{"compound": "MoSi2 (molybdenum disilicide)", "space_group": "I4/mmm, tetragonal", "system": "Rh_{i} migration", "method": "PBEsol on r²SCAN geometries", "remark": "not checked against measurements; may not be converged with the cell's size", "formation energy of the highest transition state for Rh migration, referenced to bulk Rh [eV]": 6.86}